First-principles data

At the hybrid DFT (HSE06) level, WIr2Co in Amm2 (remark: doubtful) shows an average volume per atom of 13.8 Å3/atom.
According to MACE-MPA-0 (machine-learned potential), rhombohedral GaIn3NAs3 in R3m, #160 has an average volume per atom of 25.0 Å3/atom.
At the DFT (r2SCAN) level, triclinic CuCdGe2P3As in P1, #1 shows an average volume per atom of 21.1 Å3/atom.
At the DFT (PBEsol) level, cubic CdSn3S4 in Pm-3m, #221 (-0.8% biaxial strain in the (001) plane) shows an average volume per atom of 22.2 Å3/atom.